Simulation summary

kotulskite (palladium monotelluride) | r2SCAN | electronic density of states near the Fermi level (within about 0.4 eV): 0.492 states/eV per atom
orthorhombic RuNiCu₂Al₄ [No. 38], neutral Ru monovacancy (V_Ru), 32-atom cell, from the pure elements | r2SCAN | formation enthalpy: 1.67 eV